Computed values

## pristine (1-102) face of the α polymorph of Al2O3, ordered monolayer of the carboxylic acid C7H6O2 (R-COOH → RCOO* + H*, R = phenyl, H* on a surface anion), 2.74 molecules per square nanometre, with 2 in the computational cell
rev-vdW-DF2 results
remark: not checked against measurements
SAM formation energy per molecule vs the unfunctionalized surface and gas-phase precursor (negative if exothermic): -3.16 eV
energy change per unit area on reaction of the gas with the uncoated surface (negative if energy is released): -8.7 eV/nm²

## amorphous InGaO_x (In/Ga = 1/2), In atom (neighbours O at 2.02, 2.06, 2.10, 2.16 and 2.28 Å; nearest metal Ga at 3.11 Å; 2.38 Å from the defect) at an O vacancy (charge +2; the missing O was bonded to 1 In and 2 Ga; nearest metals In at 2.4 Å, Ga at 2.5 Å, Ga at 2.6 Å, Ga at 2.8 Å and Ga at 3.2 Å)
LAK ΔSCF on r2SCAN geometries results
remark: not checked against measurements; a learned potential made the glass; includes a lasting rearrangement of the glass; without the cell's charged background, about 0.2 eV higher per unit of positive charge
ΔBE(In 3d) relative to the In mean in the defect-free film: -0.20 eV